Simulation summary

1. a single Y adatom on Ni(111): RPBE (remark: the same calculation in r2SCAN+rVV10 missed its lab check on barriers) lowest-barrier direction's hop activation energy 0.062 eV
2. atomic Co on a single HfSe$_{2}$ sheet (1T polytype, isolated adatom): rev-vdW-DF2 (remark: the same calculation in r2SCAN+rVV10 missed its lab check on barriers; functionals disagree on its spin) lowest-barrier direction's hop activation energy 0.903 eV
3. Rh/W(100) (single adatom): r2SCAN+rVV10 (remark: this method missed its lab check on barriers; the slab's magnetism may be an artefact) lowest-barrier direction's hop activation energy 1.007 eV, second-lowest directional hopping barrier for surface diffusion 1.160 eV, E$_{a}$ (exchange mechanism, adatom with surface atom) 1.519 eV
4. lone Ru adatom on a single pseudomorphic Ru layer supported on Pt(111): RPBE (remark: not checked against measurements; the added element's arrangement is assumed) lowest-barrier direction's hop activation energy 0.530 eV, E$_{a}$ (exchange mechanism, adatom with surface atom) 1.056 eV
5. Sb/Al(110) (single adatom): r2SCAN+rVV10 (remark: this method missed its lab check on barriers) lowest-barrier direction's hop activation energy 0.731 eV, second-lowest directional hopping barrier for surface diffusion 0.741 eV, E$_{a}$ (exchange mechanism, adatom with surface atom) 0.771 eV
6. a single Y adatom on Rh(100): RPBE (remark: the same calculation in r2SCAN+rVV10 missed its lab check on barriers) lowest-barrier direction's hop activation energy 0.474 eV
7. single Co atom adsorbed on the Au(111) surface at a biaxial tensile strain of 1.5%: RPBE (remark: not checked against measurements) lowest-barrier direction's hop activation energy 0.079 eV, E$_{a}$ (exchange mechanism, adatom with surface atom) 0.348 eV
8. single Ti atom adsorbed on the Cu(100) surface at a biaxial tensile strain of 1.5%: r2SCAN+rVV10 (remark: not checked against measurements) lowest-barrier direction's hop activation energy 0.396 eV, E$_{a}$ (exchange mechanism, adatom with surface atom) 0.697 eV